Computed values

- HgSbAs [R3m], (0001) surface: r2SCAN+rVV10 surface energy 0.2 J/m^2